Simulation summary

A Ti atom (bonded to 4 Br, and to 3 O of the surface) of intact adsorbed TiBr4 on Al2O3(0001) (α phase, clean surface) (areal coverage of 0.73 per square nanometer) was studied in r²SCAN+rVV10 (remark: partly dissociated, with a bond stretched by over 18%), where its shortest bond length Ti-Br equals 2.46 Å, its longest bond length Ti-Br equals 2.82 Å, its shortest bond length Ti-O (to the surface) equals 1.97 Å, its longest bond length Ti-O (to the surface) equals 2.19 Å and its height above the adsorbate-free surface's top heavy atom equals 1.4 Å.